Simulation summary

When the band of the O-H stretch of OH bonded to Hf and Si (one mode per cell) at the reacting site after the step O-HfCl3* + MeNH2 → O-HfCl2(NHMe)* + HCl (earlier: HfCl4 binds at O-H and loses Cl as HCl) on low-cristobalite SiO$_{2}$(101) (single-silanol coverage: 4.9 nm⁻²) (1.6 nm² cell) is calculated with DFT-PBEsol (remark: not checked against measurements; another conformer than in r2SCAN+rVV10; the product may have lower forms), the surface-normal component of the infrared intensity per cell is 22 km/mol.